Calculated properties

When the reaction GaCl(g) → GaCl* (adsorption of a growth species) on unpassivated, adsorbate-free Si(001) surface, 2×1 (2.36 nm² cell) is calculated with rev-vdW-DF2//r2SCAN+rVV10 (remark: not checked against measurements), the adsorption energy Ead (more negative means stronger binding) is -1.33 eV.

When a Hf atom (in C4H12HfN2; bonded to 2 N, and to 3 O of the surface) of the adsorbed product of the step O-H* + O-Hf(NMe2)3* → (O)2Hf(NMe2)2* + HNMe2 (earlier: Hf(NMe2)4 binds at O-H and loses NMe2 as HNMe2) on hydroxylated hexagonal La2O3(0001) (10.0 OH/nm²) (coverage 0.83 per nm²) is calculated with r2SCAN ΔSCF on r2SCAN+rVV10 geometries (remark: not checked against measurements; one of several forms of this termination; the surface is metastable, as it has a lower form; the product may have lower forms; less sure for a transition metal in a compound), the initial-state part of the Hf 4f7/2 shift (relative to Hf bonded to 4 N in gaseous Hf(NMe2)4) is -1.00 eV.

When a Zn atom (bonded to 4 O; 3.76 Å from the defect) at an O vacancy holding two H (charge +2; as one H on metal and a hydroxyl; the missing O was bonded to 4 Zn; nearest metals Zn at 2.0 Å, Zn at 2.3 Å, Zn at 2.3 Å, Zn at 2.3 Å and Zn at 3.5 Å) in a-InGaZnO (In:Ga:Zn = 1:1:4) is calculated with r2SCAN (remark: such values missed their lab check; a learned potential made the glass), the zinc-67 quadrupolar coupling C_Q is -11.4 MHz and the η (EFG) is 0.79.

We ran RPBE//rev-vdW-DF2 on WO(OH)* → WO* + OH* on W(110) (remark: this method puts whole depositions too far uphill) and found that its ΔEr (each adsorbed species calculated separately) is 0.87 eV.

We ran transition-state theory on r2SCAN+rVV10 on the etch step (*O)3Si(OH) + H2O(g) + H2O(g) → (*O)2Si(OH)2 + *OH + H2O(g) (H2O breaking the Si-O back bond, with a second H2O as the proton's relay) on amorphous SiO2 surface bearing 4.1 OH per square nanometre (at a site where one Si atom starts bonded to O at 1.59, O at 1.61, O at 1.64, O at 1.65 Å, 1.45 nm² cell) (remark: this method missed its lab check on barriers; a higher saddle may lie on the way; one patch of a glass that a learned potential made; one site of one small amorphous model; the surface is metastable, as it has a lower form) and found that its log10 of the unimolecular rate constant in s⁻¹ at 25 °C, adsorbed state to transition state is -9.2, its log10 of the unimolecular rate constant in s⁻¹ at 250 °C, adsorbed state to transition state is -0.5 and its log10 of the unimolecular rate constant in s⁻¹ at 600 °C, adsorbed state to transition state is 4.1.

We ran PBEsol on the 180-degree domain wall lying in (010) in ferroelectric Pca21 Hf0.5Zr0.5O2 (with the tetragonal pattern reversed and the polar layers in register, which is locally Pbca, cations ordered in planes that alternate along c, at -2% biaxial strain across the polar axis) (remark: not checked against measurements) and found that its γDW is -59.7 mJ/m², its activation energy for concerted one-step motion of the full wall with oxygen crossing the cation plane is 185.0 mJ/m² and its change in polarization across the wall, with oxygen crossing the cation plane is 131.6 μC/cm2.

When an O atom (neighbours Ga at 1.85 Å (which has 4 O), Zn at 2.00 Å (4 O), In at 2.09 Å (6 O), Zn at 2.14 Å (5 O); 2.42 Å from the defect) at interstitial H (charge -1; as H on metal; nearest metals Zn at 1.6 Å, Zn at 1.7 Å, Ga at 2.5 Å, Ga at 2.8 Å and In at 3.5 Å) in InGaZnO4 (amorphous) is calculated with r2SCAN (remark: not checked against measurements; a learned potential made the glass; usually not the lowest form at this charge; includes a lasting rearrangement of the glass; without the cell's charged background, about 0.2 eV higher per unit of positive charge; with the core hole its sign may differ), the initial-state O 1s binding energy relative to the average for oxygen in the defect-free film is -0.14 eV and the initial-state O 1s core-level binding energy shift relative to the same atom in the defect-free structure is -0.89 eV.

When the gas-phase dissociative ionization e⁻ + SiMe2(NMe2)2 → SiMe2(NMe2)⁺ + NMe2 + 2 e⁻ is calculated with CCSD(T)//ωB97X-D3(BJ) (remark: not checked against measurements), the thermochemical onset at 0 K is 9.59 eV.